Calculated properties

We ran r2SCAN on FeLiO6Zr2 (space group R3) and found that its lowest optical phonon frequency at Γ (imaginary shown as negative) is 161.8 1/cm.

We ran PBEsol on LuCu4In (space group F-43m) (+2.4% biaxial strain in the (001) plane) and found that its lowest optical phonon frequency at Γ (imaginary shown as negative) is 103.1 1/cm.

We ran PET-OMat-S (machine-learned potential) on tetragonal ordered In<sub>0.8</sub>Ga<sub>0.2</sub>P<sub>0.8</sub>As<sub>0.2</sub> (space group I-4m2) (at a pressure of 1 GPa) and found that its lowest optical phonon frequency at Γ (imaginary shown as negative) is 47.07 1/cm.

When rhombohedral ordered Mg<sub>0.2</sub>Hg<sub>0.8</sub>Se<sub>0.4</sub>Te<sub>0.6</sub> (space group R3m) is calculated with MACE-MPA-0 (machine-learned potential), the lowest optical phonon frequency at Γ (imaginary shown as negative) is 17.38 1/cm.

We ran r2SCAN+rVV10 on GeSb2Te4 (space group R3m) (-2% biaxial strain in the (0001) plane) and found that its lowest optical phonon frequency at Γ (imaginary shown as negative) is 36.17 1/cm.

We ran PBEsol on rhombohedral ordered Ge<sub>0.5</sub>Si<sub>3.5</sub>C (space group R3m) ((0001) biaxial strain, ε<sub>∥</sub> = -3%, ε<sub>⊥</sub> = 0) and found that its lowest optical phonon frequency at Γ (imaginary shown as negative) is 59.14 1/cm.

We ran Stillinger-Weber (force field) on Cd4Zn3S6Se (space group R3m) (+1% biaxial strain in the (0001) plane, other dimensions held) and found that its lowest optical phonon frequency at Γ (imaginary shown as negative) is 33.73 1/cm.

We ran r2SCAN on sphalerite-type cadmium telluride (uniaxially strained by +4.5% along [110], zero transverse strain) and found that its lowest optical phonon frequency at Γ (imaginary shown as negative) is 121.3 1/cm.

When AlB2-type scandium diboride (space group P6/mmm) is calculated with HSE12s, the lowest optical phonon frequency at Γ (imaginary shown as negative) is 431.7 1/cm.

When chalcopyrite copper gallium telluride is calculated with PET-OMat-S (machine-learned potential), the lowest optical phonon frequency at Γ (imaginary shown as negative) is 53.98 1/cm.

When orthorhombic Li<sub>2</sub>Ga (space group Cmcm) (uniaxially strained by +2% along [010], zero transverse strain) is calculated with PET-MAD-S 1.6 (machine-learned potential), the lowest optical phonon frequency at Γ (imaginary shown as negative) is 79.12 1/cm.

We ran r2SCAN+D3(BJ) on monoclinic Sn<sub>3</sub>S<sub>4</sub>Se<sub>2</sub> (space group C2/m) (uniaxial [010] strain of -1.5%) and found that its lowest optical phonon frequency at Γ (imaginary shown as negative) is 52.20 1/cm.